First-principles data

When In2Al5GaB2P10 [No. 8] is calculated with GGA-PBEsol, the energy of formation is -0.24 eV per atom.
When Ba2NiO4 [No. 139] is calculated with r²SCAN, the energy of formation is -2.08 eV per atom.
When a neutral vacancy on the Ni sublattice (site 1 of 4) in Hf2Ni9Sn [No. 123] (calculated in a cell of 48 atoms) is calculated with r²SCAN, the density of states within about 0.4 eV of the Fermi level is 0.370 states/eV per atom.
We ran optB88-vdW on a freestanding sheet of Sn4PtS5Se5 [No. 8] (1L nanosheet) (remark: doubtful) and found that its electron affinity is 5.08 eV.
We ran HISS on a neutral vacancy on the Pt sublattice (next to 4 Mg and 8 Pt) in MgPt6Bi [No. 123] (calculated in a cell of 32 atoms) and found that its density of states within about 0.4 eV of the Fermi level is 0.344 states/eV per atom.
When Mg2Zn3S4Se(010) surface [No. 44] (film thickness 7.8 Å) is calculated with r²SCAN, the electron affinity is 3.34 eV.
We ran SOGGA on Sc4IrBi2(100) surface [No. 140] (film thickness 11.0 Å) and found that its density of states within about 0.2 eV of the Fermi level is 0.685 states/eV per atom.
When W substituting for Ce in ceria (CeO2) [Fm-3m] (1 in 16) is calculated with GGA-PBEsol, the net spin moment of the cell is 2 μB.
When the (110) surface of TiMnRhGe [F-43m] (12.6 Å film) is calculated with GGA-PBEsol, the largest spin moment on one atom is 2.804 μB.
We ran HSE on Al3In2GaP4As2 [Cm] and found that its density is 3.951 g/cm³, its mean distance to the nearest neighbour is 2.406 Å, its lattice constant a is 20.88 Å, its lattice constant b is 4.016 Å, its lattice constant c is 6.949 Å and its β of the conventional cell is 109.4 °.
We ran r²SCAN on YMoAs3 [No. 11] and found that its density is 4.523 g/cm³, its mean distance to the nearest neighbour is 2.495 Å, its lattice constant a is 7.380 Å, its lattice constant b is 4.240 Å, its lattice constant c is 10.19 Å and its β of the conventional cell is 109.3 °.
We ran GGA-PBEsol on a neutral Zn vacancy (site 1 of 2) in MgZn3Si2O8 [C2] (28-atom cell) and found that its net spin moment of the cell is 2 μB and its largest spin moment on one atom is 0.207 μB.